Compound & System & Method & Remark & Result \\
\hline
non-crystalline In-Ga oxide of metal composition In:Ga = 1:2 & O atom (bonded to 4 Ga; to 3 Ga without the defect; 3.19 Å from the defect) at an O vacancy (charge 0; the missing O was bonded to 2 Ga; nearest metals Ga at 1.6 Å, Ga at 1.7 Å, Ga at 2.6 Å, In at 3.3 Å and In at 3.5 Å) & LAK on r2SCAN geometries & such values missed their lab check; a learned potential made the glass & oxygen-17 quadrupolar coupling C_Q -3.86 MHz \\
amorphous 2:1:3 indium-gallium-zinc oxide & O atom (bonded to 3 In and 1 Ga; to 2 In and 1 Ga without the defect; 2.34 Å from the defect) at an O vacancy with two H 3.6 and 3.9 Å away (charge +2; as one H on metal and a hydroxyl; the missing O was bonded to 1 In and 3 Zn; the metals nearest to the vacant site are Zn at 1.7 Å, Zn at 2.2 Å, Zn at 2.2 Å, In at 2.5 Å and Zn at 3.0 Å) & HSE06 on r2SCAN geometries & such values missed their lab check; a learned potential made the glass & oxygen-17 quadrupolar coupling C_Q 2.84 MHz \\
non-crystalline In-Zn oxide of metal composition In:Zn = 5:1 & O atom (bonded to 4 In; 2.78 Å from the defect) at an O vacancy (charge +2; the missing O was bonded to 4 In; nearest metals In at 2.1 Å, In at 2.4 Å, In at 2.6 Å, In at 3.1 Å and In at 3.1 Å) & DFT-r2SCAN & such values missed their lab check; a learned potential made the glass & oxygen-17 quadrupolar coupling C_Q 3.19 MHz; quadrupole asymmetry parameter η 0.56 \\
amorphous In-Ga-Zn oxide (In:Ga:Zn = 1:2:1) & O atom (bonded to 2 Ga and 1 Zn at 1.84 to 1.93 Å), defect-free, quenched sample 5 & HSE06 on r2SCAN geometries & such values missed their lab check; a learned potential made the glass & oxygen-17 quadrupolar coupling C_Q 6.35 MHz \\
amorphous 5:1:6 indium-gallium-zinc oxide & O atom (bonded to 4 In at 2.09 to 2.35 Å), defect-free, quenched sample 6 & DFT-r2SCAN & such values missed their lab check; a learned potential made the glass & oxygen-17 quadrupolar coupling C_Q 3.14 MHz; quadrupole asymmetry parameter η 0.64 \\
non-crystalline Ga-Zn oxide of metal composition Ga:Zn = 1:1 & O atom (bonded to 2 Ga and 1 Zn; 2.62 Å from the defect) at interstitial H (charge -1; as H on metal; nearest metals Ga at 1.5 Å, Zn at 2.8 Å, Zn at 2.9 Å, Ga at 3.1 Å and Ga at 3.2 Å) & DFT-r2SCAN & such values missed their lab check; a learned potential made the glass; usually not the lowest form at this charge & oxygen-17 quadrupolar coupling C_Q 5.09 MHz; quadrupole asymmetry parameter η 0.25 \\
amorphous 1:3:2 indium-gallium-zinc oxide & O atom (bonded to 2 Ga and 1 Zn; 3.99 Å from the defect) at interstitial H (charge -1; as H on metal; nearest metals Zn at 1.6 Å, Ga at 1.9 Å, Ga at 2.7 Å, Zn at 2.7 Å and Zn at 3.6 Å) & LAK on r2SCAN geometries & such values missed their lab check; a learned potential made the glass; usually not the lowest form at this charge & oxygen-17 quadrupolar coupling C_Q 5.19 MHz \\
amorphous In-Zn oxide (In:Zn = 1:1) & O atom (bonded to 1 In and 3 Zn; 3.57 Å from the defect) at interstitial H (charge -1; as a hydroxyl; nearest metals Zn at 2.5 Å, In at 2.6 Å, In at 2.8 Å, Zn at 2.8 Å and In at 3.5 Å) & LAK on r2SCAN geometries & such values missed their lab check; a learned potential made the glass; it may ionize in a larger cell; metals trap two of the electrons, and in HSE06 such forms are almost never as stable as charge +1; includes a lasting rearrangement of the glass & oxygen-17 quadrupolar coupling C_Q -2.80 MHz \\
amorphous In-Zn oxide (In:Zn = 2:1) & O atom (bonded to 3 In and 1 Zn at 2.03 to 2.21 Å), defect-free, quenched sample 3 & HSE06 on r2SCAN geometries & such values missed their lab check; a learned potential made the glass & oxygen-17 quadrupolar coupling C_Q -2.37 MHz \\
glassy In$_{2}$O$_{3}$ & O atom (bonded to 4 In; 3.75 Å from the defect) at interstitial H (charge -1; as H on metal; nearest metals In at 2.1 Å, In at 2.2 Å, In at 2.4 Å, In at 2.5 Å and In at 3.2 Å) & LAK on r2SCAN geometries & such values missed their lab check; a learned potential made the glass; usually not the lowest form at this charge; includes a lasting rearrangement of the glass & oxygen-17 quadrupolar coupling C_Q -1.49 MHz \\
amorphous 3:1:1 indium-gallium-zinc oxide & O atom (bonded to 3 In and 1 Zn; 3.79 Å from the defect) at an O vacancy (charge 0; the missing O was bonded to 3 In and 1 Zn; nearest metals In at 1.8 Å, In at 2.1 Å, Zn at 2.4 Å, In at 2.4 Å and Ga at 2.9 Å) & LAK on r2SCAN geometries & such values missed their lab check; a learned potential made the glass & oxygen-17 quadrupolar coupling C_Q 1.62 MHz \\
amorphous 10:1:1 indium-gallium-zinc oxide & O atom (bonded to 3 In and 1 Zn; 3.51 Å from the defect) at an O vacancy with one H 3.1 Å away (charge -1; as H on metal; the missing O was bonded to 4 In; the metals nearest to the vacant site are In at 1.7 Å, In at 1.9 Å, In at 2.2 Å, In at 3.1 Å and In at 3.7 Å) & LAK on r2SCAN geometries & such values missed their lab check; a learned potential made the glass; it may ionize in a larger cell; metals trap two of the electrons, and in HSE06 such forms are almost never as stable as charge +1 & oxygen-17 quadrupolar coupling C_Q 3.08 MHz \\